Simulation summary

[DFT (r2SCAN)] NiRhP6 (space group C2/m): partial DOS of Ni 3d states at E_F per eV and Ni atom = 0.87, partial DOS of Rh 4d states at E_F per eV and Rh atom = 0.32, partial DOS of P 3p states at E_F per eV and P atom = 0.22